DFT results

SCAN0 gives Ge_C (next to 2 Si and 2 Ti) in tetragonal Ti2Si3C5 (space group I-4m2) (1 in 25) a calculated maximum gap around the Fermi energy of 1.760 eV and a calculated gap between the highest occupied and lowest unoccupied levels of 1.760 eV.